An In atom (neighbours O at 2.05, 2.12, 2.14, 2.28 and 2.36 Å; H at 1.99 Å; nearest metal Zn at 2.94 Å; 1.99 Å from the defect) at an O vacancy holding one H (charge 0; as H on metal; the missing O was bonded to 3 In and 1 Zn; nearest metals Zn at 1.8 Å, In at 2.2 Å, In at 2.4 Å, In at 2.4 Å and Ga at 3.7 Å) in amorphous-phase InGaZnO4 was studied in LAK on r²SCAN geometries (remark: not checked against measurements; a learned potential made the glass; it may ionize in a larger cell; the isotropic part lacks core polarization; this form is never the stable one in HSE06), where its isotropic ¹¹⁵In HFCC equals 551 MHz, its principal hyperfine parameter A_ii of ¹¹⁵In (smallest in magnitude) equals 528 MHz, its principal hyperfine parameter A_ii of ¹¹⁵In (second largest in magnitude) equals 529 MHz and its principal hyperfine parameter A_ii of ¹¹⁵In (largest in magnitude) equals 595 MHz.